hexagonal 2H-WSe₂ (P63/mmc) with W sites 4.17% occupied by Zr (6.7×10²⁰ dopants/cm³) (layered bulk, neutral dopants in a periodic supercell, undoped r2SCAN+rVV10 lattice parameters, without SOC) was studied in r2SCAN on r2SCAN+rVV10 geometries (remark: not checked against measurements), where its height of the conduction valley at 0.25 of the K-to-H distance above the conduction band minimum in the pristine host equals 0.255 eV, its change on doping of the conduction-band valley energy at 0.25 from K to H relative to EC equals 0.020 eV, its K valley depth below the valence band maximum (undoped host) equals 0.225 eV and its shift on doping of the K hole-valley depth below the valence band maximum equals -0.051 eV. hexagonal 2H-WSe₂ (P63/mmc) with W sites 4.17% occupied by Tc (6.7×10²⁰ dopants/cm³) (bulk vdW solid, neutral dopant array, undoped-host lattice parameters from r2SCAN+rVV10, site point group mm2, SOC off) was studied in TASK on r2SCAN+rVV10 geometries (remark: not checked against measurements; another form is close in energy, and other methods may prefer it), where its height of the conduction valley at 0.25 of the K-to-H distance above the conduction band minimum in the pristine host equals 0.097 eV, its K valley depth below the valence band maximum (undoped host) equals 0.222 eV and its shift on doping of the K hole-valley depth below the valence band maximum equals -0.012 eV. 2H-WSe₂:O (P63/mmc, 6.25% Se-site substitution, [O] = 2.0×10²¹ cm⁻³) (layered bulk, neutral dopants in a periodic supercell, undoped r2SCAN+rVV10 lattice parameters, without SOC) was studied in LAK on r2SCAN+rVV10 geometries (remark: not checked against measurements), where its height of the conduction valley at 0.25 of the K-to-H distance above the conduction band minimum in the pristine host equals 0.263 eV, its change on doping of the conduction-band valley energy at 0.25 from K to H relative to EC equals -0.260 eV, its K valley depth below the valence band maximum (undoped host) equals 0.222 eV and its shift on doping of the K hole-valley depth below the valence band maximum equals 0.225 eV.